PBEsol gives B33 ZrAl (remark: not checked against measurements) a G/A (ballistic) across (001) of 0.413 ×10¹⁵ S/m², a G/A (ballistic) across (100) of 0.820 ×10¹⁵ S/m², a G/A (ballistic) across (010) of 0.407 ×10¹⁵ S/m², a G/A (ballistic) across (110) of 0.797 ×10¹⁵ S/m², a G/A (ballistic) across (101) of 0.722 ×10¹⁵ S/m² and a G/A (ballistic) across (011) of 0.415 ×10¹⁵ S/m².